pair of bare Mo(110) and, as its reference, amorphous SiO₂ with 4.1 OH/nm², initial uptake of MoOF4 with no inhibitor, gas-phase precursor at a pressure of 10 Pa / transition-state theory on r²SCAN+rVV10 (no better than guessing on published processes) (remark: this method missed its lab check on sticking probabilities; first steps on ideal surfaces, not a film's selectivity; one patch of a glass that a learned potential made; the slab has a lower form; this approach missed its lab check on selectivity; uptake on Mo(110) may be too high) / log10 of the uptake rate on Mo(110) over that on SiO2 (250 °C): 0.0 / log10 of the uptake rate on Mo(110) over that on SiO2 (400 °C): 0.5 / log10 of the uptake rate on Mo(110) over that on SiO2 (550 °C): 1.1
amorphous InGaZnO₄, O atom (neighbours Ga at 1.86 Å (which has 4 O), Zn at 1.97 Å (3 O), In at 2.06 Å (5 O); 2.23 Å from the defect) at an O vacancy (charge 0; the missing O was bonded to 2 Ga and 1 Zn; nearest metals In at 2.1 Å, Zn at 2.1 Å, Ga at 2.2 Å, Ga at 2.9 Å and In at 3.2 Å), smeared by 1 eV, energy axis anchored to the peak position measured for ZnO / LAK with a full core hole on r²SCAN geometries (remark: such values missed their lab check; a learned potential made the glass) / onset of the O K-edge absorption (where the cross-section reaches 0.25 Mb): 531.29 eV / centroid of the O K-edge absorption (over 528 to 548 eV): 538.07 eV / peak energy of the O K-edge absorption (1st of 3 peaks): 533.5 eV / peak energy of the O K-edge absorption (2nd of 3 peaks): 536.7 eV / peak energy of the O K-edge absorption (3rd of 3 peaks): 546.3 eV
bare W(110), O atom (in CO; bonded to C, and to W of the surface) of reacted CO2 (split into CO (on W) and O (on W)), coverage 0.88 per nm² / RPBE ΔSCF on r²SCAN+rVV10 geometries (remark: not checked against measurements; other products may be lower) / core-level O 1s binding-energy shift (relative to O bonded to C in gaseous CO2, after adding the adsorbate-free surface's work function): -5.50 eV
oxygen vacancy in amorphous In–Ga–Zn–O (In:Ga:Zn = 3:1:1), averaged over samples / DD-PBE0 (remark: a learned potential made the glass; not checked against measurements) / long-range migration barrier from the deepest site (charge +2): 1.39 eV
wurtzite GaN, Ge replacing N (Ge_N), charge 0, spin 1/2, about C1 symmetry, nucleus: Ga with 3 N at 1.93 to 1.96 Å and 1 Ge at 2.26 Å, 2.26 Å from the atom with the most spin / HSE06 (remark: the isotropic part lacks core polarization) / isotropic ⁶⁹Ga hyperfine coupling a: 31.6 MHz / axial ⁶⁹Ga hyperfine coupling b (A∥ = a + 2b): 15.5 MHz
β-Si3N4(0001) with 6.0 NH2 and 6.0 NH per nm², C atom (in C8H8O2Ru; bonded to H, 2 C and Ru; C-C 1.42 to 1.43 Å, C-Ru 2.16 Å; one of 2 alike) of the adsorbed product of the step Ru(chd)(CO)3 → Ru(chd)(CO)2* + CO (chd = 1,3-cyclohexadiene), coverage 0.67 per nm² / PBEsol ΔSCF on r²SCAN+rVV10 geometries (remark: its lab check passed, but had no case like this; the product may have lower forms) / core-level C 1s binding energy (from the vacuum level of the adsorbate-free surface, calibrated to one measured line): 288.98 eV
hydroxylated α-cristobalite SiO₂(101) (single silanols, 4.9 OH/nm²), reaction O-InMe2* + O → O-InMe(CH2)* + OH (hydrogen abstraction by a radical; following O-H* + InMe3 → O-InMe2* + CH4; the grafted In is bonded to one O and one OH of the surface), 1.63 nm² supercell / RPBE//r²SCAN+rVV10 (remark: not checked against measurements) / activation barrier (from the adsorbed state): 0.15 eV / transition-state energy (relative to the separated reactants): -0.19 eV / reverse barrier (from the adsorbed products): 0.13 eV / overall barrier (largest rise from any state to a later one, desorption included): 0.18 eV
rock salt ZnO with Mg on 66.7% of the cation sites, stress-free, one quasi-random Mg32Zn16O48 cell / LDA (remark: the same calculation in r2SCAN+rVV10 missed its lab check) / energy relative to the wurtzite phase: -116.6 meV per formula unit
gaseous GaMe(OAc), name: (acetato)(methyl)gallium / ωB97X-D3(BJ) / Hirshfeld charge on the Ga atom: 0.38 e / Hirshfeld charge on the methyl ligand: -0.13 e / Hirshfeld charge on the acetato ligand: -0.25 e / Hirshfeld spin population on the Ga atom: 0.73 / Hirshfeld spin population on the methyl ligand: 0.17 / Hirshfeld spin population on the acetato ligand: 0.10
surface reaction Ta(CH₃)* + H* → Ta* + CH₄* on the Si-terminated TaSi₂(10-12) surface / rev-vdW-DF2 (remark: this method missed its lab check; the saddle is only one stage's, and another may be higher; DFT didn't follow the whole path) / activation barrier from the separately adsorbed reactants: 0.95 eV
vacancy-compensated Dy-doped HfO₂ (monoclinic, P21/c) with 12.5% Dy on cation sites and 3.12% vacancies on O sites, zero pressure, one Hf₂₈Dy₄O₆₂ SQS / PBEsol (remark: not checked against measurements) / energy relative to the polar Pca21 phase: -32.6 meV per formula unit
self-supporting (001)-cut sheet of tetragonal anatase (I41/amd) TiO₂ made up of 6 layers of cations, 2×2 supercell, 3 NH₃ adsorbed on each surface per 57 Å² cell / r²SCAN+rVV10 (remark: the same calculation in HSE06 missed its lab check; sensitive to the arrangement of H; the k-mesh can miss a band edge) / ionisation energy (from the bulk band edge, face with the higher vacuum level): 5.59 eV / ionisation energy (from the bulk band edge, face with the lower vacuum level): 5.02 eV
Si₂N₂O [Cmc2₁, no. 36], silicon–oxygen divacancy (Vac_Si–Vac_O), q = 0, S = 1, approximate C1 symmetry / HSE06 (remark: the ground state is unsure) / net spin on all the N atoms: 1.92 electrons / net spin on all the O atoms: 0.02 electrons / net spin on all the Si atoms: 0.06 electrons
Al₃Pd₂ [P-3m1, no. 164], vacancies created by randomly removing Al atoms, 6.0 defects per 100 lattice sites, i.e. 10% of the Al sublattice / LDA on PBEsol geometries / density of states at the Fermi level: 0.31 states/(eV atom)
H₃PO₄-mediated hydrolytic cleavage of the silicon–hydrogen bond of Si(SiH₃)₃-H (a molecular model of silicon) in water, direct reaction in 1 M etchant without forming an adduct, 3 extra explicit solvent waters / ωB97M-V/SMD//B3LYP-D4 (remark: this method missed its lab check) / Gibbs energy of the reactant complex relative to the separated reactants (25 °C): 26.7 kJ/mol / Gibbs energy of the transition state relative to the separated reactants (Si-O forms, Si-H breaks and 4 H transfers, 25 °C): 148.3 kJ/mol / Gibbs energy of the product complex relative to the separated reactants (25 °C): -11.3 kJ/mol
4H-SiC, O–Cl defect pair (Oᵢ–Cl_C), 4H, q = +1, C site (4 × Si at 1.89 Å) / r²SCAN (remark: such values missed their lab check) / initial-state C 1s binding-energy shift from the perfect crystal (mean over 4 atoms 3.0 Å from the defect's centre, the lower in value of 2 sorts there): 0.02 eV / initial-state C 1s binding-energy shift from the perfect crystal (one atom 3.0 Å from the defect's centre, the higher in value of 2 sorts there): 0.73 eV / initial-state C 1s binding-energy shift from the perfect crystal (one atom 3.1 Å from the defect's centre, the lower in value of 2 sorts there): 0.74 eV / initial-state C 1s binding-energy shift from the perfect crystal (one atom 3.1 Å from the defect's centre, the higher in value of 2 sorts there): 0.81 eV / initial-state C 1s binding-energy shift from the perfect crystal (mean over 4 atoms 3.5 Å from the defect's centre): 0.43 eV / initial-state C 1s binding-energy shift from the perfect crystal (one atom 5.2 Å from the defect's centre): 0.83 eV
a-WO₃ surface (4.1 OH nm⁻²) representing the native oxide of tungsten, reaction MoO2Cl2 → MoO2Cl* + Cl*, A = 1.46 nm², P = 10 Pa / transition-state theory on HSE06-D3(BJ)//r²SCAN+rVV10 (remark: r2SCAN+rVV10 missed its lab check on sticking probabilities; one patch of a glass that a learned potential made; the product can fall back, so it assumes a further step that takes 1 s; the saddle may be that of another motion; with estimated vibrations) / log10 of the net rate per site in s⁻¹, ignoring competing reactions (150 °C): -7.1 / log10 of the net rate per site in s⁻¹, ignoring competing reactions (250 °C): -8.4 / log10 of the net rate per site in s⁻¹, ignoring competing reactions (350 °C): -9.3 / log10 of the net rate per site in s⁻¹, ignoring competing reactions (450 °C): -9.9
Ir/Re/Ir trilayer of fcc Ir(111) and hcp Re(0001), the Re being 4 atomic planes thick, stacked bottom to top, max. strain 1%, parallel close-packed directions, aligned electrodes / PBEsol + Landauer transport (remark: the same calculation in r2SCAN missed its lab check on sharp joins of pure metals; an idealized interface) / specific resistance: 0.967 fΩ m² / mean electron reflection probability: 64.5 % / Landauer conductance per area: 0.6676 ×10¹⁵ S/m²
Ge–O hydrolysis (cluster: Ge(OH)F₂-OGe(OH)₃, model for: GeO₂, reagent and solvent: water), alternative associative route rather than the lowest found, in neat water with 3 additional explicit waters / r²SCAN-D4/SMD//B3LYP-D4 (remark: this method missed its lab check) / Gibbs energy barrier at 25 °C (largest rise from the reactants or any minimum reached first): 39.2 kJ/mol
the third transition state in the aqueous oxidation of the Si-H bond of Si(GeH3)(SiH3)(OH)-H (a cluster model of SiGe) by peracetic acid, 3 further explicit waters, etchant at 1 mol/L, multistep oxidation; at this point: H-O forms, Si-H breaks, O-O breaks and 3 H transfers / ωB97M-V/SMD//B3LYP-D4 / Si-H Wiberg bond order (bond to the leaving group): 0.59 / intrinsic atomic orbital charge on the central Si: 0.82 e / intrinsic atomic orbital charge on the leaving H: -0.16 e
pair of neutral Ne and Si atoms in vacuum, most stable electronic state found within the spin-unrestricted approach / scalar-relativistic r²SCAN / expectation value of S² (0.1 Å apart): 0.00 / expectation value of S² (0.125 Å apart): 0.00 / expectation value of S² (0.15 Å apart): 0.00 / expectation value of S² (0.2 Å apart): 0.00 / expectation value of S² (0.25 Å apart): 0.00 / expectation value of S² (0.3 Å apart): 0.00
Mo [Im-3m, no. 229], La solute atom at an Mo lattice site, coherent TB on (112), / RPBE on r²SCAN geometries (remark: not checked against measurements) / segregation energy (on the site nearest the fault plane, negative if bound): -0.272 eV / segregation energy (on the lowest site near the fault, negative if bound): -0.523 eV
N₂H₄ on θ = 0.25 ML O (hcp hollows, 2×2) on Ru(0001), non-dissociative adsorption, θ = 0.99 nm⁻² / RPBE / shortest bond from adsorbate N to surface Ru: 2.26 Å
OH–Si(111) with one OH on every atop site, band of the O-H stretch of OH bonded to Si (9 modes per cell), cell area 1.2 nm² / rev-vdW-DF2 (remark: an idealized termination) / mean length of the stretching bonds: 0.976 Å